Simulation summary

Q: What does r2SCAN meta-GGA give for an In atom (bonded to 5 O; 3.57 Å from the defect) at interstitial H (charge +1; as a hydroxyl; nearest metals Zn at 2.6 Å, In at 2.6 Å, In at 2.7 Å, Ga at 3.4 Å and Ga at 3.4 Å) in amorphous InGaZnO4 (cooled at 270 K/ps) (remark: not checked against measurements; a learned potential made the glass; without the cell's charged background, about 0.2 eV higher per unit of positive charge; with the core hole its sign may differ)?
A: The In 1s binding energy shift in the initial-state approximation, relative to the In mean in the pristine film is 0.45 eV and the initial-state In 1s core-level shift (CLS) from the same atom's binding energy in the pristine structure is -0.05 eV.

Task: estimate the optB88-vdW//rev-vdW-DF2 result for the (011) surface of ZrSi2 (space group Cmcm) (outer planes as cut: Si/Zr/Si2/Zr at depths of 0.0/0.2/0.7/1.2 Å, axes: 3.7 × 14.8 × 3.7 Å) (remark: not checked against measurements; the surface reconstructs far from this termination).
Answer: surface formation energy 1.96 J/m^2

Q: What does r2SCAN ΔSCF on r2SCAN+rVV10 geometries give for a C atom (bonded to H, N and C; one of 2 alike) of intact adsorbed pyridine on Si(100)-(2×1) with the dangling bond of every dimer atom saturated by one F (surface concentration Γ = 0.85 nm⁻²) (remark: not checked against measurements; at best metastable, as a reacted form is lower; less sure, as electrons probably drifted into a level that the hole pulls down)?
A: The core-level C 1s binding-energy shift (relative to C bonded to H, N and C in gaseous pyridine) is 0.81 eV and the final-state (screening) part of the C 1s shift (relative to C bonded to H, N and C in gaseous pyridine) is -2.18 eV.

Q: What does HISS give for substitutional N on the O site in amorphous In-Zn-O (In:Zn = 5:1) (site: O, original bonds: O–In 2.09 Å, O–In 2.10 Å, O–In 2.16 Å) (remark: a learned potential made the glass; not checked against measurements, and a related check on crystals missed; a single hole may be bound too weakly; one site in one model; may include the glass's own relaxation)?
A: The effective U parameter (correlation energy) is -1.03 eV.